Calculated properties

cubic La3Mg in Pm-3m, #221, (111) facet, 11.6 Å film | optB88-vdW | DOS within ~0.2 eV of E_F: 1.388 states/eV per atom